{"compound": "NH2/NH-terminated β-Si3N4(0001) (6.0 and 6.0 nm⁻², respectively)", "system": "etch step (*N)2SiF2 + NH3(g) → (*N)SiF2(NH2) + *NH (NH3 breaking the Si-N back bond; once the site has reacted with 1 HF; the site also has a dative bond to *NH2), 1.50 nm² supercell", "method": "RPBE//r²SCAN+rVV10", "remark": "r2SCAN+rVV10 missed its lab check on barriers; other bonds change too", "reverse reaction barrier [eV]": 1.93}
{"compound": "polar tetragonal (P4mm) PbTiO3(001) slab between the (001) faces of two short-circuited platinum electrodes", "system": "thickness 17 cation planes, terminated by TiO2, in-plane biaxial strain -3%, face-centered cubic platinum strained to match the ferroelectric, abrupt junctions, single-domain state", "method": "r²SCAN+rVV10", "remark": "the same calculation in HSE06 missed its lab check", "φ_Bn at the interface where P points from the electrode into the film [eV]": 1.41, "n-type Schottky barrier with polarisation pointing towards the interface [eV]": 1.61, "p-type SBH (polarization away from the interface) [eV]": 0.70, "hole Schottky barrier height with polarization pointing toward the interface [eV]": 0.50}
{"compound": "clean Ru(0001)", "system": "C atom (in C8H20N2Si; bonded to N and 3 C; C-N 1.48 Å, C-C 1.53 Å) of reacted SiH2(NHtBu)2 (split into C8H21N2Si (on Ru) and H (on Ru)), adsorbate coverage of 0.63 per nm²", "method": "r²SCAN on r²SCAN+rVV10 geometries", "remark": "other products may be lower", "Bader atomic charge q(C) in the electronic ground state [e]": 0.43}
{"compound": "NiAl", "space_group": "Pm-3m", "system": "Al on Ni's site paired with one Ni vacancy", "method": "r²SCAN", "remark": "this method missed its lab check on diffusion in compounds", "migration energy barrier [eV]": 2.42, "activation energy for diffusion (formation + migration), stoichiometric crystal at 300 °C [eV]": 5.22}
{"compound": "amorphous Al2O3 with 7.2 OH per nm²", "system": "reaction acetone → C3H5O* + H* (as an enolate), 1.11 nm² cell, gas at 10 Pa", "method": "transition-state theory on r²SCAN+rVV10", "remark": "this method missed its lab check on sticking probabilities; a lower path may exist; includes a surface proton's move; one patch of a glass that a learned potential made; other bonds change too; the slab has a lower form; with estimated vibrations", "log10 of the frequency factor for reaction of the adsorbed molecule in s⁻¹ at 250 °C": 12.9, "common logarithm of the forward reaction rate coefficient (per second, from the adsorbed state) at 250 °C": 2.9}
{"compound": "methylated amorphous SiO2 with 2.8 Si-CH3/nm² and 1.4 OH/nm² (model of SiOCH)", "system": "(1-ethyl-1,4-cyclohexadiene)(ethylbenzene)ruthenium adsorbed on a full inhibitor layer of bis(dimethylamino)dimethylsilane (bound by SiMe2(NMe2)2 + H* → SiC4H12N* + C2H7N; 0.7 per nm²), surface cell area 1.45 nm²", "method": "transition-state theory on ωB97M-V//r²SCAN+rVV10", "remark": "not checked against measurements; one patch of a glass that a learned potential made; the slab may have a lower form; with estimated vibrations", "decadic logarithm of the molecular desorption rate constant in s⁻¹ at 150 °C": 10.5, "decadic logarithm of the molecular desorption rate constant in s⁻¹ at 250 °C": 12.2}
{"compound": "monoclinic ZrO2", "system": "F_i, lowest formation energy configuration for each q", "method": "DD-r²SCAN", "remark": "not checked against measurements", "P_min (q = -1, E_F at VBM), lowest principal value of the elastic dipole tensor P_ij (P > 0 for expansion) [eV]": 0.8, "middle eigenvalue of the elastic dipole tensor, charge state -1, E_F at the valence band maximum (positive for lattice expansion) [eV]": 3.1, "elastic dipole tensor, max. principal value (q = -1, E_F at VBM, > 0 for expansion) [eV]": 6.7}
{"compound": "interface-adjacent O vacancy for o-Hf0.5Zr0.5O2(100) on a-SiO2", "system": "0.7 Å into the orthorhombic Hf0.5Zr0.5O2 from interface 1, total charge 0, reaction: the O vacancy + H2 → 2 H on its cations", "method": "r²SCAN+rVV10", "remark": "one path at one site in one model; the start was held apart, and is no minimum; the H2 is bound to the site; not checked against measurements", "reaction energy (negative = exothermic) [eV]": -1.99}
{"compound": "As1 Ga1", "space_group": "F-43m, #216", "system": "Cr_Ga at the As core of the 90° Shockley partial dislocation, Burgers vector 1/6⟨112⟩, line along ⟨110⟩, glide plane (111), core structure: glide set, with the double-period reconstruction, one defect per 16.0 Å of line", "method": "r²SCAN", "distance between Cr and its closest neighboring atom at the core, charge -1 [angstrom]": 2.44, "Löwdin charge on Cr at the dislocation core in charge state -1 [e]": 0.82, "m_Hirshfeld(Cr) at the dislocation core, q = -1 [μ_B]": 3.65, "separation between the most favourable binding site and the centre of the dislocation core in charge state -1 [angstrom]": 0.7, "Voronoi excess volume, before segregation, of its most favourable core site at charge -1 [%]": 3.0}
{"compound": "gas-phase reaction CH3NNH → CH3 + NHN", "method": "RPBE//PBE0-D3(BJ)", "ΔH_298K of reaction [kJ mol⁻¹]": 186.7}
{"compound": "an isolated pair of neutral Na and Cd atoms", "system": "lowest electronic state found, relative to the separate atoms", "method": "scalar-relativistic PBE0", "remark": "not checked against measurements", "pair interaction energy at an interatomic distance of 3 Å [eV]": -0.078}
{"compound": "Mo1 Pt2 Si3", "space_group": "Pmc21, #26", "system": "structure optimized with r2SCAN, axes chosen so that b > c > a", "method": "HSE06", "mean Fermi velocity v_F [×10⁵ m/s]": 7.83}